DFT results

ZrVSn (P4/nmm), on the lattice of ZrTiSn | HSE06 | theoretical band gap: 0.00 eV
HfTaNbAu (I4/mmm) | r²SCAN | density of states within about 0.4 eV of the Fermi level: 0.815 states/eV per atom | highest zone-centre vibration of the computed cell: 219.0 cm⁻¹ | energy of mixing from Ta2NbAu and Hf2NbAu in the P4/mmm structure: -8.611 meV/atom
Sc2AgIn (P4/mmm), at 1 GPa | revTPSS | volume: 20.5 Å³/atom
BSeCl (Amm2) | HISS | theoretical band gap: 3.33 eV
zinc-blende SnGe, -1.5% biaxial strain in the (110) plane | PET-MAD-S 1.6 (machine-learned potential) | energy relative to the unstrained cell: 3.667 meV/atom | mean in-plane stress, positive in tension: -1.376 GPa
MgZn2Cl6 (C2/m) | r2SCAN+D3(BJ) | density: 3.174 g/cm³ | mean distance to the nearest neighbour: 2.459 Å | lattice constant a: 15.54 Å | lattice constant b: 3.565 Å | lattice constant c: 7.140 Å | β of the conventional cell: 103.4 °
Sn7Si9 (R3m) | PBEsol | volume: 25.7 Å³/atom
In3Al2P2Sb3 (R3m) | LAK (remark: doubtful: it includes the strain energy of another functional's geometry) | formation energy: -0.26 eV/atom
ZnWF6 (P312) | MACE-MPA-0 (machine-learned potential) (remark: without LO-TO splitting) | highest zone-center phonon frequency: 597 cm-1
TiSnPtS6 (R3), +2.4% biaxial strain in the (0001) plane, other dimensions held | SevenNet-0+D3(BJ) (machine-learned potential) (remark: doubtful: it relaxed to a cell whose proportions differ from the given one's by over 8%; without LO-TO splitting) | highest zone-center phonon frequency: 318 cm-1
ScTiAg2 (Pmma) | PBEsol | volume: 18.0 Å³/atom
Nb2In (I4/mmm) | PET-OMat-S (machine-learned potential) | lowest optical phonon at the zone centre (negative if imaginary): 151.0 cm⁻¹
CoCu7 (Fm-3m) | PBEsol (remark: not the ground state) | density of states within about 0.2 eV of the Fermi level: 0.695 states/eV per atom | spin polarisation near the Fermi level: -49.37 % | shear modulus (Hill average): 62.93 GPa | Young's modulus (Hill average): 168.3 GPa | elastic constant C11: 215.2 GPa | elastic constant C12: 151.1 GPa
Hf3Nb5Ru4 (I4/mmm), +2% uniaxial strain along [001], other dimensions held | r²SCAN | theoretical band gap: 0.00 eV
InGa3Sb2As2 (Pm) | r2SCAN+SOC | volume: 27.2 Å³/atom
GeSiS4 (I-4) | AM05 | hole mass (harmonic mean over directions): 1.212 m_e